{"formula": "Hf2Zr2PtCu", "sg": "Pm, no. 6", "xc": "GAM", "remark": "doubtful: it includes the strain energy of another functional's geometry", "ΔE_mix vs. Cmmm Hf4PtCu and Cmmm Zr4PtCu [meV atom⁻¹]": 2.734}